| crystal | space group | case | method | remark | result |
|---|---|---|---|---|---|
| AlN(10-10) clean surface | - | reaction Zn (adatom) + Al (top layer) → Zn (top layer) + Al (adatom) (an adatom's exchange into the top layer), 1.23 nm² cell | r2SCAN+rVV10 | - | zero-point correction to the activation barrier -0.04 eV; zero-point correction to the reaction energy -0.01 eV |
| GeSi3 | No. 115 | point defect Na_Si, an ordered alloy, on the 2g site with 2 Si + 2 Ge neighbours at a mean 2.38 Å, with the pure elements as reservoirs | rev-vdW-DF2 with HSE06 band edges | not converged with the cell's size; not checked against measurements | formation energy with Fermi level in mid gap 3.19 eV; most stable charge with Fermi level in mid gap 0.00 e |
| amorphous In-Ga-Zn-O (In:Ga:Zn = 1:3:2) | - | O atom (neighbours Ga at 1.92 Å (which has 4 O), In at 2.17 Å (5 O), In at 2.22 Å (6 O), In at 2.47 Å (6 O)), defect-free, quenched sample 1, 1 eV broadening, energy scale calibrated to ZnO's measured peak | r2SCAN with a full core hole | not checked against measurements; a learned potential made the glass | peak cross-section of the O K-edge absorption (1st of 3 peaks) 1.23 Mb; peak cross-section of the O K-edge absorption (2nd of 3 peaks) 0.71 Mb; peak cross-section of the O K-edge absorption (3rd of 3 peaks) 0.63 Mb |
| CoAl (cobalt aluminide) | No. 221 | unsupported 2.99-nm-thick nanosheet with (110) faces, made, 15 atomic layers, 300 K, current along [1-10] | r2SCAN on rescaled PBEsol geometries | not checked against measurements | ballistic conductance per width 12.8 G₀/nm; ballistic conductance per cross-sectional area 0.332 ×10¹⁵ S/m²; ratio to the bulk's ballistic conductance per area 0.875; ratio to the bulk's conductivity (at the same constant relaxation time) 0.720 |
| chlorinated monoclinic HfO2(-111), with 2.3 terminal Cl and 6.9 bridging Cl per nm² | - | recoil ejection of Cl from the surface, kick 25° from the outward normal at a random open azimuth to the Cl atom, which has 1 Cl-Hf bond to the surface and is outermost, 1.31 nm² cell at 0 K, one trajectory after a recoil of 6.091 eV | r2SCAN molecular dynamics | the fragment may still share charge with the slab where its flight was stopped | force pulling the Cl back (at 10.93 fs) 2.09 eV/Å; force pulling the Cl back (at 21.52 fs) 1.81 eV/Å; force pulling the Cl back (at 35.42 fs) 1.33 eV/Å; force pulling the Cl back (at 48.72 fs) 0.99 eV/Å; force pulling the Cl back (at 65.76 fs) 0.59 eV/Å; force pulling the Cl back (at 83.97 fs) 0.33 eV/Å |
| the gas-phase reaction Ge(OiPr)2 → Ge(OH)(OiPr) + propene | - | - | ωB97M-V//PBE0-D3(BJ) | not checked against measurements | activation enthalpy at 298 K (one step) 253.9 kJ/mol; Gibbs energy of activation at 298 K and 1 bar (one step) 252 kJ/mol; Gibbs energy of activation at 500 K and 1 bar (one step) 251 kJ/mol; Gibbs energy of activation at 700 K and 1 bar (one step) 250 kJ/mol |
| one Co atom on suspended single-layer 1H-WS2 with a pair of neighbouring V_S in the upper face | - | where it lands from above | r2SCAN+rVV10 | - | Bader charge of Co 0.13 e; Hirshfeld moment of Co 1.56 μB; net spin moment 1 μB; shortest Co-W distance 2.47 Å |
| amorphous InGaZnO4 generated with a cooling rate of 270 K/ps | - | Ga atom (bonded to 5 O; 3.08 Å from the defect) at interstitial H (charge -1; as H on metal; nearest metals Ga at 1.6 Å, Zn at 2.5 Å, Zn at 2.8 Å, Ga at 3.1 Å and Ga at 3.2 Å) | DFT-r2SCAN | such values missed their lab check; a learned potential made the glass; usually not the lowest form at this charge | quadrupole coupling C_Q of ⁷¹Ga -9.2 MHz; field-gradient asymmetry η 0.82 |
| Pd substituting for one Ir atom in the first layer of the Ir(111) surface | - | - | rev-vdW-DF2 | - | height of Pd above the clean surface's top atoms 0.14 Å; displacement of Pd from the lattice site 0.14 Å; distance from Pd to the nearest Ir 2.77 Å; Bader charge of Pd -0.02 e; largest displacement of a host atom 0.04 Å |
| a-SiO2 (4.1 OH/nm²) | - | C atom (in C4H10OSi; bonded to 3 H and C) of the adsorbed product of the step O-H* + O-Si(nPr)(OMe)2* → (O)2Si(nPr)(OMe)* + MeOH (earlier: Si(nPr)(OMe)3 binds at O-H and loses OMe as MeOH), coverage 0.69 per nm² | PBEsol ΔSCF on r2SCAN+rVV10 geometries | not checked against measurements; one small patch, and a learned potential made the glass; the surface is metastable, as it has a lower form; the product may have lower forms | core-level C 1s binding-energy shift (relative to C bonded to 3 H and C in gaseous Si(nPr)(OMe)3) 0.19 eV |
| gaseous isoprene | - | name: 2-methyl-1,3-butadiene | ωB97M-V//ωB97X-D3(BJ) | - | C 2p share of the orbital emptied by vertical ionization 96 %; root-mean-square radius of the orbital emptied by vertical ionization 1.9 Å |
| pristine copper (111) substrate | - | Si atom (bonded to N and 3 C) of intact adsorbed SiMe3(NMe2), coverage 1.14 per nm² | r2SCAN on r2SCAN+rVV10 geometries | - | Bader charge of Si (ground state) 2.85 e |
| Ge cluster model GeH(GeH3)F-GeH3 undergoing Ge-Ge oxidation by HO2⁻ in water | - | 3 further explicit waters, etchant at 1 mol/L, multistep oxidation | ωB97M-V/SMD//B3LYP-D4 | this method missed its lab check; ωB97M-V's barriers for Ge and SiGe are far above those from measured etch rates | gas-phase electronic part of the Gibbs energy barrier at 25 °C 77.2 kJ/mol; continuum solvation part of the Gibbs energy barrier at 25 °C 14.3 kJ/mol; zero-point part of the Gibbs energy barrier at 25 °C -4.7 kJ/mol; thermal enthalpy part of the Gibbs energy barrier at 25 °C -2.0 kJ/mol; entropic (-TΔS) part of the Gibbs energy barrier at 25 °C 4.4 kJ/mol |
| clean Si-Co-Si trilayer-terminated CoSi2(111) | - | surface Si atom (bonded to 3 Co and 2 Si, and to Al of the adsorbate; level with the adsorbate-free surface's top heavy atom; one of 3 alike) beside reacted AlEt3 (split into C2H5Al (on Co and Si) and 2 × C2H5 (on Si)), coverage 0.91 per nm² | r2SCAN on r2SCAN+rVV10 geometries | other products may be lower | Bader charge of Si (ground state) 0.12 e; Bader charge of Si (with the core hole, counting its charge) -0.70 e |
| β-silicon nitride | No. 176 | point defect Al_Si, charge 0, spin 1/2, about Cs symmetry, nucleus: Si with 4 N at 1.72 to 1.77 Å, 1.77 Å from the atom with the most spin, mean of 2 alike | PBEsol on HSE06 geometries | - | net spin on the atom (in its Voronoi cell) 0.002 electrons |
| wurtzite Al0.75Sc0.25N with In on 4.17% of the cation sites | - | stress-free, one quasi-random Al34Sc12In2N48 cell, uniform polarization reversal through the layered hexagonal structure | HSE06 on r2SCAN+rVV10 geometries | - | calculated band gap (at the transition state) 3.2 eV |